Simulation summary

At the LDA level, the (11-20) surface of CdSiAs2 (R3m) (6.2 Å film) (remark: doubtful: it includes the strain energy of another functional's geometry) shows a surface formation energy of 0.47 J/m^2.